At the PBEsol on HSE06 geometries level, the Pd_Si-H_i complex in diamond cubic silicon (#227) (charge 0, spin 1/2, about C1 symmetry, nucleus: Si with 4 Si at 2.35 to 2.36 Å, 3.85 Å from the atom with the most spin) (remark: the isotropic part lacks core polarization) shows an isotropic ²⁹Si hyperfine coupling a of -19.4 MHz and an axial ²⁹Si hyperfine coupling b (A∥ = a + 2b) of -3.58 MHz.